Formula  System  Method  Remark  Log10 of the equilibrium fractional coverage by the intact molecule, ignoring reactions (250 °C)
a-SiO$_2$ (4.1 OH/nm²)  tetrakis(dimethylamido)hafnium adsorbed on a full inhibitor layer of butylphosphonic acid (bound by BuPO3H2 + OH* → PC4H10O3* + H2O; 3.4 per nm²), less one molecule per cell,, 1.45 nm² cell, gas at 10 Pa  transition-state theory on ωB97M-V//r2SCAN+rVV10  not checked against measurements; one patch of a glass that a learned potential made; the slab has a lower form; with estimated vibrations  -4.5